crystal & space group & system & method & result \\
\hline
WAsBr & P-6m2 & - & rev-vdW-DF2 & DOS near EF (about ±0.2 eV) 0.757 states/eV per atom \\
ordered Hf0.25Ti0.75Si & Pmmm & +2% axial strain in the [010] direction & DFT-PBE & DOS near EF (about ±0.2 eV) 0.569 states/eV per atom \\
Pd3Ir2 & Immm & +1.2% shear deformation between [001] and [100] & DFT-PBEsol & DOS near EF (about ±0.2 eV) 1.337 states/eV per atom; E_strain 0.524 meV/atom; τ_shear 0.978 GPa \\
3R-CaSi2 & R-3m & - & DFT-PBE & DOS near EF (about ±0.2 eV) 0.235 states/eV per atom; average band velocity magnitude at EF 4.038 10⁵ m/s \\
NiPtV & Pmmm & (001)-plane biaxial strain: +3% & DFT (LDA) & DOS near EF (about ±0.2 eV) 0.901 states/eV per atom \\
PdPt3Si4 & Pm & +2% axial strain in the [100] direction & r2SCAN+rVV10 & DOS near EF (about ±0.2 eV) 0.240 states/eV per atom \\
VSnSe4 & P-3m1 & on the lattice of TaSnSe4 & r2SCAN+rVV10 & DOS near EF (about ±0.2 eV) 0.433 states/eV per atom; spin polarization near EF 70.59 %; max. atomic spin moment ms 1.474 μB \\
WNbTa2C4 & P-6m2 & (0001)-plane biaxial strain: -1% & DFT-PBEsol & DOS near EF (about ±0.2 eV) 0.631 states/eV per atom; E_strain 5.099 meV/atom; avg. in-plane stress (+ = tension) -7.300 GPa \\